Relaxed structures from a DFT study of a free-standing 0.77 nm diameter [001] nanowire of Pt2Si (I4/mmm); 18 atoms per repeat

They can include metastable forms, forms that only their symmetry keeps from distorting, and reference structures, such as a clean host or a free molecule. Many lattices were held, and may come from another functional.

A wire (12 Pt and 6 Si atoms), relaxed in PBEsol:
18
Lattice="5.9613 0 0 0 18.3 0 0 -9.15 15.8483" pbc="T F F"
Pt 1.513 3.545 5.968
Pt 4.448 3.545 5.968
Si 2.981 5.475 5.988
Pt 1.495 7.325 6.07
Pt 4.467 7.325 6.07
Si 2.981 1.764 6.199
Pt 1.416 1.412 7.924
Pt 4.545 1.412 7.924
Si 0 3.386 7.924
Pt 1.45 5.397 7.924
Pt 4.512 5.397 7.924
Si 0 7.388 7.924
Si 2.981 1.764 9.649
Pt 1.495 7.325 9.779
Pt 4.467 7.325 9.779
Pt 1.513 3.545 9.881
Pt 4.448 3.545 9.881
Si 2.981 5.475 9.86

A wire (12 Pt and 6 Si atoms, spin-polarized), relaxed in r2SCAN:
18
Lattice="5.9613 0 0 0 18.3 0 0 -9.15 15.8483" pbc="T F F"
Pt 1.514 3.539 5.95
Pt 4.447 3.539 5.95
Si 2.981 5.475 5.99
Pt 1.493 7.333 6.054
Pt 4.468 7.333 6.054
Si 2.981 1.757 6.169
Pt 1.437 1.417 7.924
Pt 4.524 1.417 7.924
Si 0 3.382 7.924
Pt 1.448 5.398 7.924
Pt 4.514 5.398 7.924
Si 0 7.385 7.924
Si 2.981 1.757 9.679
Pt 1.493 7.333 9.795
Pt 4.468 7.333 9.795
Pt 1.514 3.539 9.899
Pt 4.447 3.539 9.899
Si 2.981 5.475 9.858
